Task: estimate the B1WC result for SrLi2O2 [P-3m1].
Answer: calculated smallest direct gap 5.774 eV